{"compound": "SiHCl3* dissociation to SiHCl2* and Cl* on NiSi(010) with mixed Ni/Si termination (indexed with b < a < c)", "method": "rev-vdW-DF2", "Cl–Si distance in the transition state, breaking bond [Å]": 3.03, "magnitude of the TS imaginary frequency with the slab atoms held fixed [cm⁻¹]": 94, "net atomic Bader charges summed over the adsorbate in the transition state [e]": -0.90, "ΔE_ZPE‡ for the forward reaction [eV]": -0.01}